amorphous indium gallium zinc oxide with an atomic ratio of In:Ga:Zn = 5:1:6, O atom (of a hydroxyl; neighbours Zn at 2.01 Å (which has 4 O), In at 2.21 Å (6 O), In at 2.22 Å (6 O); H at 0.984 Å; 0.98 Å from the defect) at interstitial H (charge +1; as a hydroxyl; nearest metals Zn at 2.4 Å, Ga at 2.5 Å, In at 2.7 Å, In at 2.7 Å and In at 3.0 Å)
functional: r2SCAN meta-GGA
remark: not checked against measurements; a learned potential made the glass; includes a lasting rearrangement of the glass; without the cell's charged background, about 0.2 eV higher per unit of positive charge; with the core hole its sign may differ
initial-state O 1s binding-energy shift (relative to its element's mean in the defect-free film): 1.11 eV
initial-state O 1s binding-energy shift (relative to the same atom without the defect): 0.60 eV

β-Si3N4(0001) with 6.0 NH2 and 6.0 NH per nm², band of the antisymmetric N-H stretch of weakly hydrogen-bonded NH2 bonded to Si (4 modes per cell) at the reacting site before the step Ru(chd)(CO)3 → Ru(chd)(CO)2* + CO (chd = 1,3-cyclohexadiene), 1.5 nm² cell
functional: rev-vdW-DF2
mean length of the stretching bonds: 1.021 Å